formula, space group, case, method, remark, result
amorphous 4:1:1 indium-gallium-zinc oxide, -, "O atom (bonded to 2 In, 1 Ga and 1 Zn; 2.45 Å from the defect) at interstitial H (charge -1; as H on metal; nearest metals Zn at 1.8 Å, In at 1.8 Å, In at 2.8 Å, Ga at 2.9 Å and In at 3.0 Å)", r²SCAN, "not checked against measurements; a learned potential made the glass; usually not the lowest form at this charge; without the cell's charged background, about 0.2 eV higher per unit of positive charge; with the core hole its sign may differ", initial-state contribution to the O 1s binding energy shift from the average over O atoms in the defect-free film -0.49 eV; defect-induced initial-state shift in the O 1s binding energy of the same atom -0.04 eV
"butanal adsorbed on Mo(110), with half a layer of O in threefold hollows (2×1)", -, "adsorbed without dissociation, 0.89/nm²", vdW-DF2, -, shortest adsorbate–surface O–Mo distance 2.14 Å
Hf2Ag, I4/mmm, -, PBEsol, -, unit-cell parameter a 3.180 Å; unit-cell edge length c 11.821 Å
isolated slab with 4 metal-atom layers built from bulk Fm-3m ZrO2 in the (100) orientation, -, pristine surface, r2SCAN+rVV10, "this method missed its lab check; the film left that phase as it relaxed, and what it became depends on the search", "cation layer 1–2 spacing change vs. bulk (layer 1 at surface, avg. of both sides) 4.4 %; cation layer 2–3 spacing change vs. bulk (layer 1 at surface, avg. of both sides) 4.0 %"
In-site-doped InAs (F-43m) with 6.6×10²⁰ Si atoms per cm³ (3.7% of that sublattice), -, "non-SOC calculation, ordered array of charge-neutral dopants, undoped r2SCAN+rVV10 cell parameters", HSE06 on r2SCAN geometries, not checked against measurements, "change in VBM energy due to doping, with the host atom cores as reference -0.058 eV; band-unfolding weight of the VBM state 96 %; Si-projected weight of the valence-band edge 0.3 %; ΔE_CBM (doped minus undoped, host cores aligned) -0.216 eV; CBM spectral weight 91 %; Si character at the bottom of the conduction band 3.9 %"
HCN adsorbed on Al/Sc-terminated Al3Sc(111), -, -, optB88-vdW//rev-vdW-DF2, the same calculation in rev-vdW-DF2 missed its lab check, binding energy to the surface (negative if bound) -1.80 eV; E_f [CH4(g)/NH3(g)/H2(g) reference] 1.29 eV
amorphous InGaZnO4 surface with an OH density of 6.9 nm⁻², -, "reaction C3H9OSi* + H* → C3H10OSi at a full inhibitor layer of (dimethylamino)trimethylsilane (bound by SiMe3(NMe2) + H* → SiC3H9* + C2H7N; 3.4 per nm²), slab cell with a surface area of 1.16 nm²", ωB97M-V//r2SCAN+rVV10, r2SCAN+rVV10 missed its lab check on layers' densities and losses; one patch of a glass that a learned potential made; the slab has a lower form, "ΔE_rxn (adsorbed products) 1.39 eV; E_rxn, separated final state 2.98 eV; E_des of the gaseous product 1.59 eV"
"surface reaction SiBr2N(CH3)2_ads → N(CH3)2_ads + SiBr2_ads on tetragonal WSi2(112), Si termination", -, -, rev-vdW-DF2, this method missed its lab check, transition-state energy relative to the adsorbed reactant 0.22 eV
gaseous Al(CH3CH(CH2)CH3)2Cl, -, -, PBE0-D3(BJ), -, Al-C bond length (central atom to ligand) 1.952 Å; Al-Cl bond length (central atom to ligand) 2.122 Å; intrinsic atomic orbital (IAO) charge on the central Al 1.07 e; q_Bader of the central Al 2.29 e
gas-phase reaction CH3CH(CH3)CH3 → CH3CHCH3 + CH3, -, -, ωB97M(2)//PBE0-D3(BJ), -, reaction enthalpy at 298 K 374.7 kJ mol⁻¹
amorphous 1:3:2 indium-gallium-zinc oxide, -, "O atom (of a hydroxyl; neighbours Ga at 1.91 Å (which has 4 O), Ga at 1.95 Å (4 O); H at 0.993 Å; 0.99 Å from the defect) at interstitial H (charge +1; as a hydroxyl; nearest metals Ga at 2.4 Å, Ga at 2.5 Å, Ga at 2.5 Å, Ga at 2.7 Å and In at 3.2 Å)", r²SCAN, "not checked against measurements; a learned potential made the glass; without the cell's charged background, about 0.2 eV higher per unit of positive charge; with the core hole its sign may differ", initial-state contribution to the O 1s binding energy shift from the average over O atoms in the defect-free film 0.86 eV; defect-induced initial-state shift in the O 1s binding energy of the same atom 1.42 eV
amorphous Si3N4 with 4.3 NH2 and 4.3 NH per 100 Å² of surface, -, "reaction N-H* + Hf(NEtMe)4 → N-Hf(NEtMe)3* + HNEtMe (Hf(NEtMe)4 = tetrakis(ethylmethylamido)hafnium) at a full inhibitor layer of acetylacetone (enol) (bound by Hacac + NH2* → C5H7O2* + NH3; 3.4 per nm²), less one molecule per cell,, slab cell with a surface area of 1.16 nm²", optB88-vdW//r2SCAN+rVV10, "not checked against measurements; crowded by its periodic images; from a constrained structure, not a true saddle; its edge-sharing tetrahedra may be unusually reactive; one patch of a glass that a learned potential made; the slab has a lower form", activation barrier from the adsorbed state 2.54 eV
monoclinic Ga2O3, -, "Al_Ga center, ground-state structure at each charge state q", HSE06, not checked against measurements, lowest principal value of the force dipole tensor at defect charge q = 0 (positive when it dilates the crystal) -4.6 eV; median of the three elastic dipole tensor eigenvalues for the defect with charge 0 (positive when the crystal tends to expand) -4.1 eV; maximum eigenvalue of the elastic dipole tensor Pij for q = 0 (positive = expansive) -3.3 eV
amorphous Al2O3 surface with an OH density of 7.2 nm⁻², -, "reaction OH* + PhPO3H2 → C6H6O3P* + H2O (PhPO3H2 = phenylphosphonic acid), slab cell with a surface area of 1.11 nm²", HSE06-D3(BJ)//r2SCAN+rVV10, r2SCAN+rVV10 missed its lab check on barriers; includes a surface proton's move; one patch of a glass that a learned potential made; the slab has a lower form, activation barrier from the adsorbed state 0.49 eV
Si dangling bond back-bonded to three Si atoms near the HfO2/Si(001) interface, -, "0.6 Å into the Si from interface 1, the upper (001) face of Si against HfO2, total charge +1, reaction: Si-H + H in a bond of the channel → bare Si + H2", HSE06 + transition-state theory with a kT/h prefactor, one path at one site in one model; this method missed its lab check, "log10(k_forward [s⁻¹]), ZPE included, at 125 °C -17.0; log10(k_forward [s⁻¹]), ZPE included, at 400 °C -4.5; base-10 logarithm of the reverse rate constant (s⁻¹) including zero-point energy at 125 °C -9.2; base-10 logarithm of the reverse rate constant (s⁻¹) including zero-point energy at 400 °C 0.1"
YCo2B2, "I4/mmm, No. 139", r2SCAN lattice parameters and atomic positions, LAK, -, Sharvin conductance per unit area through the (001) plane 0.664 ×10¹⁵ S/m²; Sharvin conductance per unit area through the (100) plane 0.443 ×10¹⁵ S/m²; Sharvin conductance per unit area through the (110) plane 0.490 ×10¹⁵ S/m²; Sharvin conductance per unit area through the (101) plane 0.489 ×10¹⁵ S/m²; Sharvin conductance per unit area through the (111) plane 0.496 ×10¹⁵ S/m²
gas-phase dissociative electron attachment e⁻ + AlH2(SMe) → AlH2⁻ + SMe, -, -, ωB97M-V//ωB97X-D3(BJ), not checked against measurements, thermochemical onset at 0 K 2.83 eV
Os, "P63/mmc, No. 194", "freestanding [2-1-10]-oriented nanowire, 0.63 nm in diameter,, 6 atoms per unit cell", PBEsol on rescaled r2SCAN geometries, this method missed its lab check on elements' work functions, workfunction ϕ 4.88 eV
reaction Ru(EtCp)(dmpd)(g) + 22/3 H2(g) → Ru(s) + 16/3 C2H4(g) + 10/3 CH4(g), -, "dmpd: 2,4-dimethylpentadienyl", RPBE//rev-vdW-DF2, "this method missed its lab check, putting depositions too far uphill", reaction energy from total electronic energies -3.20 eV; Gibbs free energy of reaction at 200 °C and 1 bar partial pressure of each gas -3.71 eV; Gibbs free energy of reaction at 300 °C and 1 bar partial pressure of each gas -3.99 eV; Gibbs free energy of reaction at 400 °C and 1 bar partial pressure of each gas -4.23 eV
"nitrogen incorporated in place of oxygen in an amorphous oxide of In, Ga and Zn in the atomic ratio 5:1:3", -, "at an O site originally bonded to In at 2.07 Å, Zn at 2.15 Å, In at 2.23 Å, In at 2.34 Å, Fermi level at the conduction band minimum, against ½N2 and ½O2", r²SCAN, "a learned potential made the glass; not checked against measurements, and a related check on crystals missed; one site in one model; may include the glass's own relaxation", energy of formation for charge state -1 4.52 eV
monoclinic (P21/c) Hf0.5Zr0.5O2 with Ge on 3.12% of the cation sites, -, "stress-free, one quasi-random Zr16Hf15GeO64 cell", PBEsol, not checked against measurements, energy relative to the polar orthorhombic Pca2_1 phase -53.1 meV per formula unit
gas-phase dissociation BH3(SMe2) → BH3 + Me2S, -, -, ωB97M-V//ωB97X-D3(BJ), not checked against measurements, bond dissociation energy at 0 K 1.05 eV
amorphous In-Ga-Zn oxide (In:Ga:Zn = 1:2:1), -, "O atom (bonded to 1 In, 2 Ga and 1 Zn; 2.64 Å from the defect) at interstitial H (charge +1; as a hydroxyl; nearest metals Ga at 2.4 Å, Ga at 2.4 Å, Zn at 2.4 Å, Ga at 2.7 Å and Zn at 2.9 Å)", r²SCAN, such values missed their lab check; a learned potential made the glass, ¹⁷O quadrupole coupling constant (C_Q) -3.39 MHz; electric-field-gradient (EFG) asymmetry η 0.82
6-atom Pt nucleus on an Ir(111) substrate, -, "most favorable adsorption geometry found, cluster unreacted with the surface", r2SCAN+rVV10, "this method missed its lab check; a larger cell may hold a lower, longer shape", "island binding energy per atom with respect to well-separated adatoms (> 0 if bound) 0.53 eV; detachment energy of one atom to an isolated adatom 1.00 eV; energy per metal atom referenced to the bulk phase of the metal 0.41 eV; per-atom atomization energy of the supported cluster, to free atoms and the bare surface 5.70 eV; dissociation energy into adsorbed 4-atom and 2-atom clusters 1.49 eV; dissociation energy into adsorbed 3-atom and 3-atom clusters 1.22 eV"
amorphous 1:1:2 indium-gallium-zinc oxide, -, "Ga atom (neighbours O at 1.78, 1.80 and 1.81 Å; nearest metal In at 2.99 Å; 1.8 Å from the defect) at an O vacancy (charge +1; the missing O was bonded to 1 In and 2 Ga; nearest metals Ga at 1.8 Å, Ga at 1.8 Å, In at 2.3 Å, Zn at 3.1 Å and Ga at 3.4 Å)", r²SCAN, a learned potential made the glass; this form is never the stable one in HSE06, l = 0 component of the spin population in the atom's PAW augmentation sphere 0.023 electrons; l = 1 projected spin population in the atom's PAW augmentation sphere 0.053 electrons; on-site d spin population (PAW sphere) 0.016 electrons
gas-phase dissociative ionization e⁻ + ReO2(OMe) → ReO2⁺ + OCH3 + 2 e⁻, -, -, CCSD(T)//ωB97X-D3(BJ), not checked against measurements; some of this molecule's thresholds have a large triples correction; a ground state's spin is unsure, thermochemical onset at 0 K 14.07 eV
β-phase PbF2(111), -, "reaction Pb* + 2 F* + 2 Hhfac(g) → Pb vacancy + Pb(hfac)2(g) + 2 HF(g) at a top Pb atom (originally bonded to 7 F), A = 1.35 nm² per surface cell", RPBE//r2SCAN+rVV10, r2SCAN+rVV10 missed its lab check on which materials etch; the vacancy's form may be peculiar to r2SCAN+rVV10, energy change of the overall reaction per etched atom 2.87 eV
bare Pt(111), -, "reaction MoO2Cl2 → MoO2Cl* + Cl* (dissociative adsorption), 1.07 nm² cell", r2SCAN+rVV10, its electronic state is in doubt; the saddle covers only a later part of the step; the saddle may be that of another motion, QTAIM (Bader) charge of the reacting Pt atom at the transition state 0.10 e; QTAIM (Bader) charge of the reacting Mo atom at the transition state 2.16 e; QTAIM (Bader) charge of the reacting Cl atom at the transition state -0.38 e
free-standing (001) slab of antipolar orthorhombic (Pbca) HfO2 with 2 cation layers, -, "indices in the a, b, c = 10.0, 5.2, 5.0 Å setting, adsorbate-free", one-shot HSE06 on r2SCAN+rVV10 orbitals and geometries, "not checked against measurements; the film left that phase as it relaxed, and what it became depends on the search", "surface excess energy per unit area relative to the parent crystal, averaged over both sides 1.283 J/m²; E_rel (reference: bulk monoclinic P21/c) 1098.7 meV per cation"
Cl dopant at the O site of amorphous Ga-Zn-O with cation ratio Ga:Zn = 1:5, -, "charge -1, as a chloride ion, with two electrons trapped near it, with Cl bonded to Zn at 2.35 Å, Zn at 2.41 Å", r²SCAN, "a learned potential made the glass; the ion has left its site, so it's more like an interstitial near a neutral vacancy", largest harmonic vibrational wavenumber with only the defect atoms free to move 277 cm⁻¹; q_Bader of that Cl -0.69 e
MoSi2-type TaNi2, -, r2SCAN lattice parameters and atomic positions, PBEsol, the lattice has imaginary phonons at 295 K in one or more functionals, ⟨vF⟩ 4.71 ×10⁵ m/s
Cl⁻ production by DEA to gas-phase HfF2Cl2 with HfF2Cl as the neutral fragment, -, -, B2GP-PLYP-D3(BJ)//ωB97X-D3(BJ), not checked against measurements, thermochemical onset at 0 K 1.77 eV